Simulation summary

## Cu5MgS5Se in P3m1, under biaxial strain of +0.75% in the (0001) plane
PBEsol results
average DOS within approximately ±0.4 eV of the Fermi level: 0.661 states/eV per atom
strain energy: 0.742 meV/atom
average in-plane stress (tensile positive): 0.895 GPa

## Cr2Te2BrI in Pmm2, in the ferromagnetic phase
rev-vdW-DF2 results
average DOS within approximately ±0.4 eV of the Fermi level: 0.308 states/eV per atom
DOS spin polarization near EF: 72.18 %
largest atomic spin magnetic moment: 3.090 Bohr magnetons

## SnCdMg2Se4 in Fmmm
r²SCAN results
average DOS within approximately ±0.4 eV of the Fermi level: 0.073 states/eV per atom
energy relative to the Pmm2 ordering: 0.270 meV/atom

## Ni4Pt7 in P-1, under biaxial strain of +2% in the (010) plane
r²SCAN results
average DOS within approximately ±0.4 eV of the Fermi level: 1.027 states/eV per atom
DOS spin polarization near EF: -48.04 %
largest atomic spin magnetic moment: 1.015 Bohr magnetons

## GaAlZnLaGe in P4mm
r²SCAN results
average DOS within approximately ±0.4 eV of the Fermi level: 0.414 states/eV per atom

## V4AgAuS8 in Cm
PBEsol results
average DOS within approximately ±0.4 eV of the Fermi level: 0.588 states/eV per atom

## Ga2InSb3As6 in P3m1, keeping the InGa2Al3As6 lattice
PBEsol results
average DOS within approximately ±0.4 eV of the Fermi level: 0.407 states/eV per atom

## SrLaVO4 in Cmmm
r²SCAN results
average DOS within approximately ±0.4 eV of the Fermi level: 0.192 states/eV per atom
DOS spin polarization near EF: 98.48 %
largest atomic spin magnetic moment: 1.542 Bohr magnetons

## Bi2Pb2S5 in P-3m1, 0% unlike-species pairs, P-3m1 ordering
HSE06 results
average DOS within approximately ±0.4 eV of the Fermi level: 0.360 states/eV per atom

## AlAu6Ru in P4/mmm
r²SCAN results
average DOS within approximately ±0.4 eV of the Fermi level: 0.483 states/eV per atom
largest atomic spin magnetic moment: 1.434 Bohr magnetons

## NiCa2O3F in P4/nmm, keeping the Sr2NiO3F lattice
r2SCAN+rVV10 results
average DOS within approximately ±0.4 eV of the Fermi level: 0.236 states/eV per atom
DOS spin polarization near EF: 35.90 %
largest atomic spin magnetic moment: 0.877 Bohr magnetons

## VMo2O8 in C2/m, on the lattice of TaMo2O8
LDA results
average DOS within approximately ±0.4 eV of the Fermi level: 0.311 states/eV per atom
DOS spin polarization near EF: 44.53 %
largest atomic spin magnetic moment: 0.656 Bohr magnetons

## MoWIr6Ge8 in R3
PBEsol results
average DOS within approximately ±0.4 eV of the Fermi level: 0.503 states/eV per atom

## V2MnS2Se2 in C2/m, spin spiral, turn angle 120°
PBEsol results
average DOS within approximately ±0.4 eV of the Fermi level: 0.906 states/eV per atom
largest atomic spin magnetic moment: 2.247 Bohr magnetons
E − E(FM start): 66.09 meV per Mn atom

## Ag3Te6BrCl2 in P1, pressurized to 1.5 GPa
PBEsol results
remark: doubtful: the average over energy may be far from the value at the Fermi level itself, and can even change the other way
average DOS within approximately ±0.4 eV of the Fermi level: 0.253 states/eV per atom

## NaLaNiCuAs2 in P-6m2
PBEsol results
average DOS within approximately ±0.4 eV of the Fermi level: 0.528 states/eV per atom

## Sc6AsS4 in Cmcm
HSEsol results
average DOS within approximately ±0.4 eV of the Fermi level: 0.452 states/eV per atom

## La2NiSb in Pnma, +2% uniaxial strain along [001]
HSEsol results
average DOS within approximately ±0.4 eV of the Fermi level: 0.610 states/eV per atom
strain energy: 1.653 meV/atom
σ_uniaxial (tensile > 0): 0.981 GPa

## Bi4InAlSe8 in P2/m, +2% [100] uniaxial strain, lateral dimensions fixed
PBEsol+D3(BJ) results
average DOS within approximately ±0.4 eV of the Fermi level: 0.382 states/eV per atom

## Cu4CaSbAs in Cmmm, pressurized to 6 GPa
WC results
average DOS within approximately ±0.4 eV of the Fermi level: 0.232 states/eV per atom

## VTi3C3 in Cmcm
revTPSS results
average DOS within approximately ±0.4 eV of the Fermi level: 0.444 states/eV per atom

## Ni9PtFe2 in P4/mmm
PBEsol+SOC results
average DOS within approximately ±0.4 eV of the Fermi level: 1.079 states/eV per atom
largest atomic spin magnetic moment: 2.830 Bohr magnetons
largest single-atom μ_orb (magnitude): 0.083 Bohr magnetons

## CoAuCu2In8 in I4/mmm
PBEsol results
average DOS within approximately ±0.4 eV of the Fermi level: 0.472 states/eV per atom

## ZnSn3Cu2O6 in P4mm, keeping the Cd2Sn3ZnO6 lattice
rVV10 results
average DOS within approximately ±0.4 eV of the Fermi level: 0.425 states/eV per atom